Computed values

argutite (GeO2), nitrogen on the oxygen site adjacent to nitrogen on the oxygen site, charge +1, spin 1/2, about C1 symmetry, nucleus: O with 3 Ge at 1.85 to 1.93 Å, 2.43 Å from the atom with the most spin
functional: DD-PBE0 on HSE06 geometries
remark: this charge is never the stable one
isotropic ¹⁷O hyperfine constant A_iso: -9.49 MHz
¹⁷O anisotropic HFCC A_aniso (A∥ = A_iso + 2A_aniso): -4.38 MHz
oxygen-17 quadrupole coupling constant (QCC): 7.62 MHz
Voronoi spin population of the atom: 0.022 electrons

a-GaZnO (Ga:Zn = 2:1), Zn atom (neighbours O at 1.93, 1.94, 1.99 and 2.05 Å; nearest metal Zn at 2.68 Å; 2.5 Å from the defect) at interstitial H (charge +1; as a hydroxyl; nearest metals Ga at 2.4 Å, Zn at 2.5 Å, Ga at 2.6 Å, Ga at 3.0 Å and Ga at 3.1 Å)
functional: LAK on r²SCAN geometries
remark: such values missed their lab check; a learned potential made the glass; the sign means little, as η is near 1
⁶⁷Zn quadrupolar coupling constant C_Q: -18.2 MHz
quadrupolar asymmetry: 0.91

NH2/H-terminated AlN(10-10) (one NH2 on each surface Al, one H on each surface N), band of the symmetric N-H stretch of hydrogen-bonded NH2 bonded to Al (one mode per cell) at the reacting site before the step N-H* + N-Hf(NH2)3* → (N)2Hf(NH2)2* + NH3 (earlier: HfCl4 binds at N-H and loses Cl as HCl, then NH3 replaces the grafted group's Cl with NH2, releasing HCl (three times)), 0.9 nm² cell
functional: rev-vdW-DF2
remark: not checked against measurements
IIR per cell (E ⊥ surface): 0.2 km/mol

cubic NiSi2 (Fm-3m), gold on the nickel site
functional: RPBE on r²SCAN geometries
remark: not checked against measurements
Au impurity formation energy, referenced to bulk Au and bulk Ni: 2.39 eV

lone W ad-atom on Pt(100)
functional: r²SCAN+rVV10
remark: this method missed its lab check on metal adatoms; a lower site may have been missed; the adatom is metastable, as it's lower once it enters or rearranges the surface
adsorption energy relative to the free atom (negative = bound): -7.987 eV

a-GaZnO (Ga:Zn = 1:1), O atom (neighbours Ga at 1.87 Å (which has 4 O), Ga at 1.90 Å (5 O), Zn at 1.96 Å (4 O)), defect-free, quenched sample 2, 1 eV broadening, energy scale calibrated to ZnO's measured peak
functional: r²SCAN with half a core hole
remark: such values missed their lab check; a learned potential made the glass
X-ray absorption onset E_onset at the O K edge (0.25 Mb criterion): 532.22 eV
O K-edge XAS centroid (528–548 eV): 539.60 eV
position of the 1st of 3 absorption peaks at the O K edge: 534.7 eV
energy of the 2nd of 3 maxima in the oxygen K-edge X-ray absorption spectrum: 541.9 eV
O K-edge XANES peak position (peak 3 of 3): 543.9 eV

hexagonal MoC (P-6m2), indium diffusion by exchange with a vacancy, on Mo's site, paired with a vacancy of Mo
functional: optB86b-vdW on r²SCAN geometries
remark: not checked against measurements; activation energies built on it missed their lab check
in-plane migration barrier, (001) plane: 3.75 eV
upper bound on the barrier to 3D long-range migration, Em: 3.85 eV
highest transition-state energy among the impurity hops, referenced to the ground-state impurity–vacancy complex: 1.89 eV

a-InZnO (In:Zn = 2:1), Zn atom (bonded to 4 O; to 5 O without the defect; 2.41 Å from the defect) at an O vacancy holding one H (charge +1; as H on metal; the missing O was bonded to 1 In and 2 Zn; nearest metals Zn at 1.9 Å, In at 1.9 Å, Zn at 2.4 Å, In at 3.4 Å and In at 3.5 Å)
functional: HSE06 on r²SCAN geometries
remark: such values missed their lab check; a learned potential made the glass; the sign means little, as η is near 1
⁶⁷Zn quadrupolar coupling constant C_Q: -25.7 MHz

ZrHfO4 (Pc), titanium on the hafnium site adjacent to yttrium on the zirconium site, polar orthorhombic phase, Hf and Zr in alternate (001) planes, charge 0, spin 1/2, about C1 symmetry, nucleus: Zr with 7 O at 1.98 to 2.29 Å, 3.15 Å from the atom with the most spin
functional: hybrid DFT (HSE06)
remark: hardly checked against measurements for such a metal; a lower, rearranged state exists; the isotropic part is numerically unsure by about 3 MHz; the isotropic part lacks core polarization
⁹¹Zr isotropic hyperfine coupling constant: 3.77 MHz

freestanding (101)-oriented tetragonal ZrO2 (P42/nmc) thin film with a thickness of 6 cation layers, indexed on a 3.6 × 3.6 × 5.2 Å cell, bare, doped with 1 Al for Zr and 1 F for O per 45 Å² cell, dopants in the second cation layer
functional: r²SCAN on r²SCAN+rVV10 geometries
remark: the same calculation in r2SCAN+rVV10 missed its lab check
dopant site energy relative to the mid-film position (negative = more stable): -0.273 eV per Al

bare 2×2-reconstructed Si(111) containing adatoms and rest atoms, following iodine adsorption to 10.4 × 10¹⁴ cm⁻², 1.53 nm² cell
functional: r²SCAN+rVV10
remark: a rebuilt layer, which a real surface needn't reach; this method missed its lab check on level shifts
ΔV_vac relative to the unmodified surface, referenced to the bulk-like potential in the slab interior: 0.52 eV

monoclinic ZrO2, germanium on the zirconium site adjacent to niobium on the zirconium site, charge 0, spin 1/2, about C1 symmetry, nucleus: O with 1 Ge at 1.84 Å and 2 Zr at 2.12 to 2.16 Å, 1.84 Å from the atom with the most spin
functional: r²SCAN on HSE06 geometries
remark: this charge is never the stable one; in a test radical the isotropic part was over 25% off the all-electron value
isotropic ¹⁷O hyperfine constant A_iso: -66.9 MHz
¹⁷O anisotropic HFCC A_aniso (A∥ = A_iso + 2A_aniso): -13.2 MHz

cubic Mo (Im-3m), Cl_Mo-N_i pair, 108-site supercell, 2.41 Å apart, sharing no host neighbours, N beside 5 Mo
functional: DFT (r2SCAN)
change in total relaxation volume on association of the two defects: -1.8 Å³
maximum displacement d_max of the host atoms: 0.27 angstrom
Cl Bader charge: -0.78 e
shortest chlorine-molybdenum distance: 2.36 angstrom
offset Δr(Cl) from the lattice site: 0.97 angstrom
N Bader charge: -1.39 e

tetragonal Pt2Si (I4/mmm), free-standing wire, 0.92 nm across and running along [110],, 24 atoms per repeat, as Pt16Si8
functional: RPBE on rescaled r²SCAN geometries
remark: this method missed its lab check on elements' work functions; counted from a Fermi level inside its gap
workfunction ϕ: 4.84 eV

3C-SiC, zinc on the silicon site, 3C polytype, charge +1, spin 3/2, about Td symmetry, nucleus: Si with 4 C at 1.88 to 1.89 Å, 3.46 Å from the atom with the most spin, mean of 12 alike
functional: hybrid DFT (HSE06)
Voronoi spin population of the atom: -0.001 electrons
net s-electron spin within the atom's projector augmented-wave sphere: -0.001 electrons
Np↑ − Np↓ in the atom's PAW sphere: -0.001 electrons
d-orbital spin population in the atom's PAW sphere: 0.001 electrons

Sn at the Σ5 (210)[001] symmetric tilt grain boundary in bcc W, substituting for W, 1.11 solute atoms per nm²
functional: r²SCAN + Landauer transport
remark: this method missed its lab check on pure metals' clean boundaries; may not be converged
ΔγGB (specific resistance change from the clean GB): 0.060 fΩ m²
Sharvin-corrected specific resistance: 1.47 fΩ m²
mean reflection coefficient for electrons: 55.7 %
Landauer conductance per unit cross-sectional area: 0.3782 ×10¹⁵ S/m²

AlI3 adsorbed on Al/Ni-terminated NiAl(110) precovered with 3.0 Me-amd per nm², 1.64 nm² cell, Me-amd: N,N'-dimethylacetamidinate
functional: RPBE//rev-vdW-DF2
remark: the same calculation in rev-vdW-DF2 missed its lab check on clean surfaces; a pose with a barely broken bond is lower; an adsorbed state may be short-lived; it may split as it lands
adsorbate binding energy (negative = attractive): 0.13 eV

an extra Rh atom in amorphous SiOₓ with x = 1.5, charge +1, mean over cells
functional: HSE06 on r²SCAN geometries
remark: not checked against measurements; the glass is a bond-switching model; charge or spin leaves the guest in some cells; an electronic state is unsure; a lower path may be missing
ΔE‡ for 10 Å migration from the lowest-energy site: 3.38 eV

In2O3 with an amorphous structure, In atom (bonded to 4 O at 2.08 to 2.13 Å), defect-free, quenched sample 7
functional: DFT (r2SCAN)
remark: such values missed their lab check, which had only other elements; a learned potential made the glass
¹¹⁵In quadrupolar coupling constant C_Q: 301 MHz
quadrupolar asymmetry: 0.42

HfO2/SiO2 dielectric stack on the (001) surface of Si0.75Ge0.25 constrained in plane to the Si lattice constant, Si atom (bonded to 3 Si at 2.30 to 2.33 Å; 2.6 Å from the defect's centre; 4.6 Å into the Si0.75Ge0.25 from the Si0.75Ge0.25/SiO2 interface at the channel's upper face) at C on Si's site with added H (charge -1; 3.0 Å into the Si0.75Ge0.25 from the Si0.75Ge0.25/SiO2 interface at the channel's upper face) in a stack
functional: hybrid DFT (HSE06)
remark: one small model of the interface; the alloy is an ordered stand-in
net charge on Si from ground-state IAO population analysis: -0.32 e

MgO, scandium on the magnesium site adjacent to a hydrogen interstitial defect, in its lowest form at each charge
functional: hybrid DFT (HSE06)
remark: not checked against measurements
V_rel (q = 0): 11.3 Å³
dE_f/dε for biaxial strain in the (001) plane, tension positive, q = 0: -160 meV/%
strain sensitivity of the defect formation energy under [110] uniaxial tensile stress, signed minimum over orientations (q = 0): -77 meV/%
dE_f/dε for uniaxial stress ∥ [110] (ε > 0 in tension, q = 0, max. over orientations): -76 meV/%

a-GaZnO (Ga:Zn = 1:2), O atom (bonded to 4 Zn; 3.58 Å from the defect) at an O vacancy with one H 2.6 Å away (charge -1; as H on metal; the missing O was bonded to 4 Zn; the metals nearest to the vacant site are Zn at 1.5 Å, Zn at 1.6 Å, Zn at 1.8 Å, Zn at 2.1 Å and Zn at 3.5 Å)
functional: DFT (r2SCAN)
remark: such values missed their lab check; a learned potential made the glass; metals trap two of the electrons, and in HSE06 such forms are almost never as stable as charge +1
oxygen-17 quadrupolar coupling C_Q: 2.92 MHz
quadrupolar asymmetry: 0.37

8-formula-unit CaTiO3 perovskite supercell with 1 Ce substituted for Ti, stress-free, space group P1, pseudocubic axes a ≤ b ≤ c
functional: r²SCAN+rVV10
remark: not checked against measurements
a: 3.858 angstrom
unit cell parameter b: 3.863 angstrom
unit-cell edge length c: 3.885 angstrom
V_cell/Z: 57.87 Å³
average cation–anion–cation bond angle between linked octahedra: 150.5 degrees
maximum lattice angle deviation from 90°: 1.2 degrees

Ga2O3 with an amorphous structure, O atom (neighbours Ga at 1.85 Å (which has 2 O), Ga at 1.90 Å (5 O), Ga at 1.95 Å (6 O); 2.85 Å from the defect) at an O vacancy holding one H (charge 0; as H on metal; the missing O was bonded to 3 Ga; nearest metals Ga at 1.9 Å, Ga at 2.2 Å, Ga at 2.3 Å, Ga at 3.0 Å and Ga at 3.5 Å)
functional: LAK on r²SCAN geometries
remark: a learned potential made the glass; this form is never the stable one in HSE06
s-channel spin population in the atom's projector augmented-wave sphere: 0.010 electrons
np↑ − np↓ within the atomic PAW sphere: 0.075 electrons